DFT results

[r²SCAN] Ni2Pd13 in P-1: calculated band gap = 0.0 eV
[r²SCAN] Cs3CoF5 in I4/mcm, (111) surface: surface energy = 0.3 J/m²
[r²SCAN] Tc3Pt in P63/mmc: net magnetic moment = 0.0 μB per atom
[GGA-PBEsol] CrB-type ThPt: bulk modulus = 136 GPa
[G0W0 with the Bethe-Salpeter equation (from r²SCAN)] ordered Ta0.5Nb0.5O2 in I41 (remark: estimated for the indirect exciton, with the direct one at 1.03 eV): calculated optical gap by G0W0 and the Bethe-Salpeter equation = 0.80 eV
[r²SCAN] SrPb2SnTe4 in P4/mmm: volume = 35 Å³ per atom
[the RPA on the volume (on r²SCAN's orbitals)] MgSiF6 in R-3: volume by the RPA = 11.18 Å³ per atom
[HSE] HfB2O5 in P21/c: calculated band gap = 6.3 eV
[r²SCAN] Ti2Cu3 in I4/mmm, (105) surface plane: surface energy = 1.9 J/m²
[r²SCAN+U] Li4Ti7O16 in Pnnm: volume = 11 Å³ per atom
[r²SCAN+rVV10] SrCaSn in Pnma, (112) surface plane: surface energy = 0.8 J/m²
[r²SCAN] ordered MgGe0.5Si0.5N2 in Pc: volume = 11 Å³ per atom